Computed values

Crystal & Symmetry & Method & Result \\
\hline
Pb$_{4}$La$_{2}$O$_{7}$ & P-1, No. 2 & r2SCAN with independent particles and HSE06's gap, at 589 nm & birefringence at 589 nm, if that lies below the direct gap 0.104; refractive index at 589 nm, if that lies below the direct gap 2.23 \\
MgZnS$_{2}$ & P-4m2, No. 115 & r2SCAN with independent particles and HSE06's gap, at 589 nm & birefringence at 589 nm, if that lies below the direct gap 0.015; refractive index at 589 nm, if that lies below the direct gap 2.19 \\
ClCrLaO$_{4}$ & #14 & r2SCAN+U with independent particles and r2SCAN+U's gap, at 589 nm & birefringence at 589 nm, if that lies below the direct gap 0.127; refractive index at 589 nm, if that lies below the direct gap 2.38 \\
CsTaSBr$_{4}$ & C2, No. 5 & r2SCAN with independent particles and HSE06's gap, at 589 nm & birefringence at 589 nm, if that lies below the direct gap 0.089; refractive index at 589 nm, if that lies below the direct gap 2.08 \\
Zn2SnO4 & R-3 & r2SCAN with independent particles and HSE06's gap, at 589 nm & birefringence at 589 nm, if that lies below the direct gap 0.024 \\
Ca$_{3}$Sn$_{2}$O$_{7}$ & Cmc2$_{1}$, No. 36 & r2SCAN with independent particles and HSE06's gap, at 589 nm & birefringence at 589 nm, if that lies below the direct gap 0.006; refractive index at 589 nm, if that lies below the direct gap 1.91 \\
Na2MgSnTe4 & C2 & r2SCAN+rVV10 with independent particles and G0W0's gap, at 589 nm & birefringence at 589 nm, if that lies below the direct gap 0.302; refractive index at 589 nm, if that lies below the direct gap 2.84 \\
boron subarsenide (B$_{6}$As) & - & r2SCAN+rVV10 with independent particles and HSE06's gap, at 589 nm & birefringence at 589 nm, if that lies below the direct gap 0.097; refractive index at 589 nm, if that lies below the direct gap 2.78 \\